First-principles data

Formula, Case, Theory, Remark, Result
methylated silica glass (SiCOH) with equal numbers of methyl groups and Si atoms (simulation cell Si22C22O33H66), "reaction Si-O + HBr → Si-Br + H-O of one molecule with one Si-O bond, attack on Si bonded to 3 O and 1 C, cleaving one typical 1.63 Å bond to O that bridges 2 Si at 133°", r2SCAN+rVV10, "barely checked against measurements; the glass is a bond-switching model; probably about 0.2 eV too low, to judge by coupled cluster on molecules", barrier height ΔE‡ relative to the infinitely separated molecule and glass 1.21 eV; E_a (from the molecule's lowest state next to the bond) 1.18 eV
a-InGaZnO4 (6.9 OH/nm²), "reaction MoO2Cl2 → MoO2Cl* + Cl* at a full inhibitor layer of aniline (bound by aniline + OH* → C6H6N* + H2O; 4.3 per nm²), supercell area of 1.16 nm²", rev-vdW-DF2//r2SCAN+rVV10, not checked against measurements; an unconfirmed saddle; one patch of a glass that a learned potential made; the slab has a lower form, "transition-state level, with the zero of energy at the separated reactants 0.22 eV; activation energy from the adsorbed state 0.72 eV"
a-Si3N4 surface bearing 4.3 NH2 groups and 4.3 NH groups per nm², "reaction [C2H3O2]* + MoO2Cl2 → Cl* + [C2H3O2]MoO2Cl at a full inhibitor layer of acetic acid (bound by AcOH + NH2* → C2H3O2* + NH3; 4.3 per nm²), supercell area of 1.16 nm²", HSE06-D3(BJ)//r2SCAN+rVV10, "not checked against measurements; from a constrained structure, not a true saddle; its edge-sharing tetrahedra may be unusually reactive; one patch of a glass that a learned potential made; the slab has a lower form", "transition-state level, with the zero of energy at the separated reactants 0.97 eV; activation energy from the adsorbed state 2.09 eV"
4H-SiC(0001) surface with each outermost Si atom capped by a single H, "reaction Si-H* + Ru(EtCp)2 → Si-Ru(EtCp)* + EtCpH (Ru(EtCp)2 = bis(ethylcyclopentadienyl)ruthenium), supercell area of 0.98 nm²", HSE06-D3(BJ)//r2SCAN+rVV10 with a ωB97M-V cluster correction, r2SCAN+rVV10 missed its lab check on barriers; a lower path may exist; on the hexagonally stacked one of this polytype's two terraces; the saddle covers only part of the step; the saddle may be that of another motion, "transition-state level, with the zero of energy at the separated reactants 3.08 eV"